Sc2TiN3 [I4/mmm]
functional: r²SCAN
shear modulus μ: 184 GPa
elastic modulus: 437 GPa